DFT results

Zr7TaHg8 in I4/mmm, intermediate pair by DFT-r2SCAN => unit-cell parameter a 8.831 Å, c 17.11 Å, closest separation of the Ta atom pair 4.309 Å
Sc5Ti3N8 in R-3m, In-on-Sc substitution (In_Sc) (site 3 of 3), sublattice concentration 1/10 by DFT-r2SCAN => unit-cell parameter a 6.208 Å, c 15.30 Å, average nearest-neighbor distance at the 6-coordinate dopant site 2.276 Å, relative variation of the volume per atom 0.935 %
fergusonite lutetium niobate, Gd-on-Lu substitution (Gd_Lu), sublattice concentration 1/4 by DFT-PBEsol => unit-cell parameter a 6.973 Å, b 10.84 Å, c 5.042 Å, average nearest-neighbor distance at the 8-coordinate dopant site 2.357 Å, relative variation of the volume per atom 1.550 %
MnPd6In in P4/mmm, Pb-on-In substitution (Pb_In), sublattice concentration 1/4 by DFT-r2SCAN => unit-cell parameter a 3.963 Å, c 7.899 Å, average nearest-neighbor distance at the 12-coordinate dopant site 2.849 Å, relative variation of the volume per atom 0.762 %